Formula & Symmetry & System & Functional & Remark & Result \\
\hline
Fe₇GaN₂ & Fm-3m, no. 225 & - & r2SCAN+rVV10 & - & DOS within ~0.4 eV of EF 0.676 states/eV per atom; spin polarization ratio near the Fermi energy -69.04 %; highest spin magnetic moment among all atomic sites 3.146 Bohr magnetons \\
GeSi6C & R3m & P substituting for Ge, 1 in 4 & GFN1-xTB (tight binding) & - & DOS within ~0.4 eV of EF 0.217 states/eV per atom \\
Ca₃AuSn₃Ge₂ & P31m, no. 157 & - & DFT-PBEsol & - & DOS within ~0.4 eV of EF 0.402 states/eV per atom \\
VSn₂PtSe₈ & P2/m, no. 10 & selenium-site bismuth (next to 1 Pt and 2 Sn), 1 of 16 replaced & rVV10 & - & DOS within ~0.4 eV of EF 0.481 states/eV per atom; spin polarization ratio near the Fermi energy 29.48 %; M_tot per cell 1.738 Bohr magnetons; highest spin magnetic moment among all atomic sites 1.373 Bohr magnetons \\
Sr₂Pt₃Sn & R-3m, no. 166 & strontium-site lanthanum, 1 of 8 replaced & DFT-HSE06 & - & DOS within ~0.4 eV of EF 0.389 states/eV per atom \\
Co₅Pd₄Ni & P3m1, no. 156 & cobalt-site platinum (site 3 of 5), dopant: Pt, 20% & PBEsol+SOC & - & DOS within ~0.4 eV of EF 1.135 states/eV per atom; M_tot per cell 9.583 Bohr magnetons; highest spin magnetic moment among all atomic sites 1.974 Bohr magnetons; magnitude of the largest atomic orbital magnetic moment 0.110 Bohr magnetons \\
NbWSe₄ & Cm, no. 8 & - & rev-vdW-DF2 & - & DOS within ~0.4 eV of EF 0.429 states/eV per atom \\
Sc₃ZnAl₃Ge₂ & P31m, no. 157 & germanium-site gallium, 1 of 6 replaced & DFT (LDA) & - & DOS within ~0.4 eV of EF 0.504 states/eV per atom \\
ZrAuGe2 & C2/m & neutral Au-on-Ge antisite (next to 4 Au and 4 Zr), 32-atom cell & DFT-r2SCAN & - & DOS within ~0.4 eV of EF 0.399 states/eV per atom \\
VIrO₅ & C2/c, no. 15 & - & DFT-HSE06 & - & DOS within ~0.4 eV of EF 0.156 states/eV per atom \\
MgFe6P4 & P-6m2 & - & SG4 & doubtful: the average over energy may be far from the value at the Fermi level itself, and can even change the other way & DOS within ~0.4 eV of EF 1.019 states/eV per atom \\
Ta₃Nb₅C₄ & P3m1, no. 156 & - & r2SCAN+rVV10+SOC & - & DOS within ~0.4 eV of EF 0.318 states/eV per atom \\
Sr₃Pt₄Zn₄ & I-43m, no. 217 & - & r2SCAN+SOC & - & DOS within ~0.4 eV of EF 0.360 states/eV per atom \\
FeCo₂NiSe₆ & R3, no. 146 & cobalt-site manganese (site 2 of 2), 1 of 6 replaced & DFT-HSE06 & - & DOS within ~0.4 eV of EF 0.263 states/eV per atom; spin polarization ratio near the Fermi energy 47.73 %; M_tot per cell 10.89 Bohr magnetons; highest spin magnetic moment among all atomic sites 4.126 Bohr magnetons \\
TaWS₂Te₂ & P-6m2, no. 187 & tantalum-site niobium, dopant: Nb, 11.1% & HSE06+D3(BJ) & doubtful: the cells may differ in a second way, such as a distortion that only some of them made, so their differences needn't come from the stated change & DOS within ~0.4 eV of EF 0.460 states/eV per atom \\
Hf₃Zr₃GaBi₂ & P-62m, no. 189 & neutral bismuth vacancy defect, 27 atoms/cell & DFT-HSE06 & - & DOS within ~0.4 eV of EF 0.466 states/eV per atom \\